Computed values

- Pb3InSe3Br (Pm-3m): r2SCAN+rVV10 net magnetic moment μ 0.0 Bohr magnetons per atom
- Ti2SiN4 (Pmma): r2SCAN net magnetic moment μ 0.0 Bohr magnetons per atom
- wurtzite AlAs (P63mc): r2SCAN+rVV10 net magnetic moment μ 0.0 Bohr magnetons per atom
- Bi4Te5 (P4/mmm): r2SCAN+rVV10 net magnetic moment μ 0.0 Bohr magnetons per atom
- Sr7LaTi2V6O24 (P4mm): r2SCAN (remark: the magnetic order is undecided) net magnetic moment μ 0.0 Bohr magnetons per atom
- TaMoCo4Zn2 (P4/mmm): r2SCAN net magnetic moment μ 0.0 Bohr magnetons per atom
- ScVMoO7 (R3m): r2SCAN+rVV10 net magnetic moment μ 0.0 Bohr magnetons per atom
- RuSiO5 (P2): r2SCAN+U net magnetic moment μ 0.0 Bohr magnetons per atom